DFT results

r²SCAN+rVV10 predicts that KNiF3(100) deposited on Si(110), fit 3 has a work of separation of 1.22 J m⁻², a d_min (film–substrate) of 1.69 Å and an interface dipole (ID) of -0.0228 eV.

r²SCAN+rVV10 with HSE06 band edges predicts that TiO2(100) [P42/mnm] with a SrAgP(0001) overlayer, fit 2 has a barrier height for holes going from SrAgP to TiO2 of 3.19 eV and a barrier height for electrons going from TiO2 to SrAgP of 0.757 eV.

r²SCAN+rVV10 with HSE06 band edges predicts that the body-centered cubic W(100)/GeS(100) contact (remark: this method failed a lab check: a barrier's change between two metals on one substrate) has a Schottky barrier to the conduction band of 0.452 eV and a Schottky barrier to the valence band of 1.24 eV.

r²SCAN+rVV10 with HSE06 band edges gives Pm-3n W(111) on P63/mmc SrIn2P2(0001) (remark: this method failed a lab check: a barrier's change between two metals on one substrate) a Schottky barrier to the conduction band of 0.447 eV and a Schottky barrier to the valence band of 0.556 eV.

r²SCAN+rVV10 gives I4/mmm In(110) on C2/m Hf2Te(001) a work of separation of 1.06 J m⁻², a d_min (film–substrate) of 3.02 Å and a contact potential difference of 0.722 eV.

HSE06+SOC gives the interface of GaAs with In0.125Al0.3125Ga0.5625As0.5P0.4375Sb0.0625, (001) orientation, at the in-plane lattice constant of GaAs a barrier height for electrons going from GaAs to In0.125Al0.3125Ga0.5625As0.5P0.4375Sb0.0625 of 0.318 eV, a barrier height for holes going from GaAs to In0.125Al0.3125Ga0.5625As0.5P0.4375Sb0.0625 of 0.176 eV and a calculated band gap of GaAs of 1.30 eV.

r²SCAN+rVV10 gives PrPt2(100) deposited on hexagonal Co(10-10) a work of separation of 3.31 J m⁻², a d_min (film–substrate) of 2.40 Å and a contact potential difference of -0.515 eV.

r²SCAN+rVV10 gives HfSSe/Mo0.75W0.25S2 bilayer an interlayer binding energy of 15.9 meV Å⁻², an interlayer spacing of 3.40 Å and an interfacial dipole shift of 0.0129 eV.